{"compound": "α-cristobalite SiO₂ (101) with silanol number α_OH = 4.9 nm⁻² (single silanols)", "system": "surface O atom (bonded to Si, and to Sn of the adsorbate; 0.4 Å below the adsorbate-free surface's top heavy atom) beside the adsorbed product of the step O-Sn(NMe2)3* → O-SnH(NMe2)2* + MeN=CH2 (earlier: Sn(NMe2)4 binds at O-H and loses NMe2 as HNMe2), coverage = 0.61/nm2", "method": "HSE06 ΔSCF on r2SCAN+rVV10 geometries", "remark": "its lab check passed, but had no case like this; the product may have lower forms", "core-level O 1s binding energy (from the vacuum level of the adsorbate-free surface, calibrated to one measured line) [eV]": 537.08, "core-level O 1s binding-energy shift (relative to the substrate's own line) [eV]": -0.87}
{"compound": "wurtzite AlN", "system": "hafnium atom occupying an aluminum lattice site (Hf(Al)), charge state +1", "method": "r²SCAN", "displacement of Hf from the lattice site [Å]": 0.07}
{"compound": "freestanding (110)-oriented ZrO₂ thin film 8 cation layers thick, cut from the ferroelectric orthorhombic Pca2_1 phase", "system": "polar axis ∥ c, double-sided NH₃ adsorption at 1 per 37 Å² per face", "method": "r2SCAN+rVV10", "remark": "not checked against measurements", "surface stress along the cell's 5.08 Å edge (positive if tensile) [N/m]": -1.91, "surface stress perpendicular to the cell's 5.08 Å edge (positive if tensile) [N/m]": 0.65, "magnitude of the shear surface stress along the cell's 5.08 Å edge [N/m]": 0.01}
{"compound": "gas-phase reaction GaMe(NMe2)2 → Ga(NMe2)2 + Me", "method": "a collision-limit estimate on CCSD(T)//PBE0-D3(BJ)", "remark": "not checked against measurements", "log10 of an upper bound on the high-pressure rate constant in s⁻¹ (200 °C)": -17.9, "log10 of an upper bound on the high-pressure rate constant in s⁻¹ (300 °C)": -11.6, "log10 of an upper bound on the high-pressure rate constant in s⁻¹ (400 °C)": -7.2}
{"compound": "monolayer WS2", "system": "etch step Cl2(g) → Cl (held as an anion, near the surface but with no covalent bond to it) + Cl (on 1 S) (Cl2 breaking its Cl-Cl bond), surface area of 1.39 nm² per cell", "method": "transition-state theory on r2SCAN+rVV10", "remark": "not checked against measurements", "log10 of the rate of crossing the barrier in s⁻¹ (from the gas at 1 Torr, per free site, 25 °C)": -18.6, "log10 of the rate of crossing the barrier in s⁻¹ (from the gas at 1 Torr, per free site, 250 °C)": -9.4, "log10 of the rate of crossing the barrier in s⁻¹ (from the gas at 1 Torr, per free site, 600 °C)": -4.4, "log10 of the rate constant of crossing the barrier in s⁻¹ (from the adsorbed state, 25 °C)": -12.5, "log10 of the rate constant of crossing the barrier in s⁻¹ (from the adsorbed state, 250 °C)": -1.9, "log10 of the rate constant of crossing the barrier in s⁻¹ (from the adsorbed state, 600 °C)": 3.8}
{"compound": "Ge dangling bond with three Ge back-bonds in the near-interface region of Ge(001) covered by SiO₂", "system": "0.7 Å into the Ge from interface 1, total charge 0, reaction: Ge• + HF → Ge-F + H", "method": "r2SCAN+rVV10", "remark": "one path at one site in one model; the released atom ends up bonded, not free; an end point may not be fully relaxed; not checked against measurements", "energy of the initial state relative to the neutral dangling bond alone and HF in the gas [eV]": -0.41, "energy of the transition state relative to the neutral dangling bond alone and HF in the gas [eV]": 1.35, "energy of the final state relative to the neutral dangling bond alone and HF in the gas [eV]": 0.17, "reaction energy from separated reactants to separated products [eV]": 1.22}
{"compound": "OH adsorbed on Si0.5Ge0.5(100), with OH on each dimer's Si and H on its Ge, on alternate sides of the row", "system": "coverage 0.82 per nm², intact", "method": "r2SCAN+rVV10", "remark": "not checked against measurements; one random arrangement of the alloy; a bond of the surface opens", "adsorption energy (negative if bound) [eV]": -3.14}
{"compound": "surface dissociation step C₂H₅* + * → C₂H₄* + H* on Si/Ti-terminated Ti₅Si₃(0001)", "method": "rev-vdW-DF2", "remark": "this method missed its lab check; the program warned about an electronic state; the barrier may be too low, as DFT didn't follow the whole path", "activation barrier from the adsorbed reactant [eV]": 0.85}